{"formula": "YPdGe₂", "sg": "P2₁/m", "xc": "r²SCAN+SOC", "electronic density of states near the Fermi level (within about 0.4 eV) [states/eV per atom]": 0.321}
{"formula": "Sc5Ir6Sn", "sg": "C2/m", "case": "neutral Ir-on-Sc antisite (site 2 of 3), 24-atom cell, from the pure elements", "xc": "r2SCAN meta-GGA", "formation enthalpy [eV]": 3.5}
{"formula": "AlSiO₃(10-10) surface", "sg": "P-31m", "case": "4.1 Å film", "xc": "HISS", "calculated minimum direct band gap [eV]": 5.129}
{"formula": "VPd₁₂Ag₃", "sg": "P4/mmm", "case": "Vac_Ag⁰ (site 2 of 2), 32-atom cell", "xc": "r2SCAN meta-GGA", "average outward breathing displacement of the defect's nearest neighbours [Å]": -0.046, "maximum displacement of a host atom from its unrelaxed position [Å]": 0.084}